Calculated properties

When triclinic C14H10ClNO3S [P-1] is calculated with r2SCAN+rVV10 shifted to the HSE06 gap, the n∞ is 1.81, the optical permittivity ε_opt is 3.27, the real refractive index (589 nm) is 1.86, the long-wavelength birefringence is 0.224, the refractive-index anisotropy at 589 nm is 0.251 and the reciprocal dispersive power is 22.